First-principles data

compound	symmetry	case	method	remark	result
Zr2GaC MAX phase	-	-	SevenNet-0 (machine-learned potential)	-	mean atomic volume 17.4 Å³ per atom
ordered In0.8Ga0.2P0.2As0.8	R3m, rhombohedral	-	DFT (LDA)	doubtful: it includes the strain energy of another functional's geometry	formation enthalpy -0.23 eV/atom
Si5C	I-4m2, tetragonal	+2.25% (001) biaxial strain	r2SCAN+D3(BJ)	-	calculated band gap 0.00 eV
LiNbSe3 (lithium niobium selenide)	R3c, rhombohedral	-	r2SCAN0	-	calculated Eg^dir 2.169 eV
Hf2PtSe6 (hafnium platinum selenide)	R-3, rhombohedral	-	HSE06+D3(BJ)	-	lowest ω_opt(Γ) (< 0 if imaginary) 29.56 1/cm
ordered Hf0.5Zr0.5TiAs	I4mm, tetragonal	pressure: 10 GPa	DFT-HSE06	-	mean atomic volume 16.4 Å³ per atom
V4Mo intermetallic	R-3m, rhombohedral	pressure: 12 GPa	DFT (LDA)	-	mean atomic volume 12.4 Å³ per atom
LaInGaAl2 intermetallic	Cmcm, orthorhombic	-	BEEF-vdW	-	calculated band gap 0.00 eV